DFT results

With r2SCAN+U, we obtain for triclinic MnV₃O₆ (space group P1, no. 1) a density ρ of 4.88 g cm⁻³ and a formation energy ΔEcp relative to the most competing phases of 34 meV per atom.
With r2SCAN+D4, we obtain for LaO(OH) (space group P63mc) a volume of 12.4 Å³/atom.
With HSE06 hybrid DFT, we obtain for CaTiS2 (space group R-3m) a calculated energy band gap of 1.25 eV.
With r2SCAN+rVV10, we obtain for triclinic Tl₃AuTeO₅ (space group P1̄, no. 2) a formation energy ΔEcp relative to the most competing phases of 48 meV per atom.
Calculations on orthorhombic EuIr₄Si₂ (space group Cmmm, no. 65) with r2SCAN meta-GGA yield a calculated energy band gap of 0.00 eV.
With r2SCAN meta-GGA, we obtain for Na2MgSnS4 (space group P2/m) a volume of 20.3 Å³/atom.
Calculations on monoclinic NdSbO₄ (neodymium orthoantimonate) (space group P2₁/c, no. 14) with r2SCAN meta-GGA yield a shear modulus of 37.7 GPa and an elastic modulus (E) of 105 GPa.
With HSE06 hybrid DFT, we obtain for orthorhombic RbTlPtO₂ (space group Imm2, no. 44) a formation energy from the elements of -0.70 eV atom⁻¹.
Calculations on alpha-cadmium chromate with HSE06 hybrid DFT yield a calculated lowest direct bandgap of 3.54 eV.
Calculations on cubic Fe₅Sc₃O₁₂ (space group Ia3̄d, no. 230) with r2SCAN+U yield a calculated lowest direct bandgap of 1.97 eV.
With r2SCAN+rVV10, we obtain for tetragonal LaCdSbO (space group P4/nmm, no. 129) a K0 of 65 GPa.
With GGA-PBE, we obtain for hexagonal YAuSn (space group P6₃mc, no. 186) a formation energy from the elements of -0.84 eV atom⁻¹.
With r2SCAN meta-GGA, we obtain for hexagonal Sr₂Ir₃Cu₇ (space group P6/mmm, no. 191) a volume of 16.3 Å³/atom.
Calculations on AlSbO4 (space group Cmmm) with HSE06 hybrid DFT yield a calculated lowest direct bandgap of 3.82 eV.
Calculations on monoclinic WMo₂Te₆ (space group Cm, no. 8) with HSE06 hybrid DFT yield a calculated energy band gap of 1.31 eV.
With r2SCAN meta-GGA, we obtain for tetragonal Na₄SiSe₄ (space group I4̄2m, no. 121) a formation energy from the elements of -1.05 eV atom⁻¹.
With r2SCAN meta-GGA, we obtain for tetragonal Ba₂Mn₃FeAs₄ (space group P4₂/mcm, no. 132) a formation energy from the elements of -0.87 eV atom⁻¹.
Calculations on hexagonal Ti₂MoN₃ (space group P6̄2m, no. 189) with r2SCAN meta-GGA yield a shear modulus of 187 GPa and an elastic modulus (E) of 467 GPa.
Calculations on Li2NiMnO4 (space group P2) (element: Mn) with PBEsol+U+V yield an average linear-response Hubbard U of 7.19 eV, an average metal–ligand intersite Hubbard V from linear response of 1.08 eV and a d character of the VBM (PBEsol+U+V) of 8 %.
With r2SCAN+rVV10, we obtain for rhombohedral RbScSe₂ (space group R3̄m, no. 166) a density ρ of 4.42 g cm⁻³, a formation energy ΔEcp relative to the most competing phases of -64 meV per atom and an E_coh of 4.48 eV atom⁻¹.
With r2SCAN meta-GGA, we obtain for tetragonal Mn₂IrPt₂Al₂ (space group I4/mmm, no. 139) a largest atom-resolved magnetic moment of 4.04 μ_B, a magnetic polarization J of 0.00 T, a spin polarization ratio at the Fermi energy (absolute value) of 0.0 % and an E(lowest non-FM order) − E(FM) of -146 meV per magnetic atom.
Calculations on triclinic SrCd₂TeO₆ (space group P1̄, no. 2) with HSE06 hybrid DFT yield a calculated lowest direct bandgap of 2.77 eV.
Calculations on orthorhombic CoICl (space group Pna2₁, no. 33) with r2SCAN+U yield a density ρ of 3.62 g cm⁻³ and a formation energy ΔEcp relative to the most competing phases of 27 meV per atom.
With HSE06 hybrid DFT, we obtain for tetragonal NaBe₄P₃ (space group P4/mmm, no. 123) a calculated lowest direct bandgap of 1.68 eV.